{"formula": "the Ni adatom on Al/Ni-terminated D513 Ni2Al3(11-20)", "case": "ideal cut", "xc": "RPBE", "remark": "the same calculation in r2SCAN missed its lab check on pure metals' adatoms; uses lower magnetic states in which it wasn't relaxed; this ideal face wouldn't be stable in equilibrium", "activation energy for migration along [001] [eV]": 2.11, "diffusion activation energy Q = E_f + E_m along [001], stoichiometric crystal at 300 °C [eV]": 2.37, "migration energy barrier E_m along [001] with respect to the path's lowest metastable configuration [eV]": 0.14, "migration barrier across [001] [eV]": 2.22, "effective diffusion barrier across [001], formation energy plus migration barrier, stoichiometric crystal at 300 °C [eV]": 2.48}
{"formula": "cubic Mo", "sg": "Im-3m, No. 229", "case": "lattice vacancy, in a larger cell of 250 sites", "xc": "GGA-PBEsol", "remark": "the same calculation in r2SCAN missed its lab check on diffusion in compounds, but not in pure metals", "diffusion barrier [eV]": 1.26}
{"formula": "the Si vacancy on Ru/Si-terminated CsCl-type RuSi(211)", "case": "ideal cut", "xc": "RPBE", "remark": "the same calculation in r2SCAN missed its lab check on pure metals' adatoms; this ideal face wouldn't be stable in equilibrium", "activation energy for migration along [01-1] [eV]": 1.17, "diffusion activation energy Q = E_f + E_m along [01-1], stoichiometric crystal at 300 °C [eV]": 2.95, "migration barrier across [01-1] [eV]": 2.06, "effective diffusion barrier across [01-1], formation energy plus migration barrier, stoichiometric crystal at 300 °C [eV]": 3.84}
{"formula": "Lu adatom on Al/Lu-terminated C15 Al2Lu(110)", "case": "ideal cut, lowest-energy termination", "xc": "GGA-PBEsol", "remark": "the same calculation in r2SCAN missed its lab check on pure metals' adatoms; its lowest form is Lu on Al's site plus Al adatom; a lower path may exist; this ideal face wouldn't be stable in equilibrium", "migration barrier across [-110] [eV]": 2.02, "effective diffusion barrier across [-110], formation energy plus migration barrier, stoichiometric crystal at 300 °C [eV]": 2.60, "migration energy barrier E_m across [-110] with respect to the path's lowest metastable configuration [eV]": 1.81}
{"formula": "TiSi", "sg": "Pnma", "case": "Ti-Si divacancy", "xc": "r²SCAN", "remark": "this method missed its lab check on diffusion in compounds; uses lower magnetic states in which it wasn't relaxed", "activation energy for migration along [100] [eV]": 2.07, "E_a for diffusion ∥ a, including the formation energy, stoichiometric material at 300 °C [eV]": 5.80, "migration barrier along b [eV]": 1.41, "b-axis diffusion activation energy, E_f + E_m, stoichiometric crystal at 300 °C [eV]": 5.15, "migration energy E_m (∥ c) [eV]": 2.07, "E_a of diffusion along [001], formation energy included, stoichiometric material at 300 °C [eV]": 5.80}
{"formula": "argutite (GeO₂)", "case": "chlorine diffusing interstitially, path: the lowest for long-range travel along one line, charge +1", "xc": "HSE", "remark": "not checked against measurements", "diffusion barrier [eV]": 0.86}
{"formula": "tetragonal MoSi₂", "sg": "I4/mmm, No. 139", "case": "tungsten diffusing interstitially", "xc": "r²SCAN", "remark": "not checked against measurements", "E_m in the (001) plane [eV]": 1.48, "3D migration barrier [eV]": 2.98, "ΔE (true interstitial − most stable form, on a host atom's site) [eV]": 0.10, "migration barrier for purely interstitial diffusion, without occupying a host lattice site [eV]": 1.39}
{"formula": "the Lu adatom on Al-terminated L12 Al3Lu(110)", "case": "ideal cut, lowest-energy termination", "xc": "RPBE", "remark": "the same calculation in r2SCAN missed its lab check on pure metals' adatoms; its lowest form is Lu on Al's site plus Al adatom; this ideal face wouldn't be stable in equilibrium", "migration barrier across [001] [eV]": 0.98, "effective diffusion barrier across [001], formation energy plus migration barrier, stoichiometric crystal at 300 °C [eV]": 1.65, "migration energy barrier E_m across [001] with respect to the path's lowest metastable configuration [eV]": 0.95}